a (001) superlattice of anatase TiO2 and SnO2, 5 and 1 cation planes in turn, stress-free by HSE06 on r²SCAN+rVV10 geometries (remark: not checked against measurements) => energy relative to 0.833 anatase TiO2 + 0.167 rutile SnO2 79.5 meV per formula unit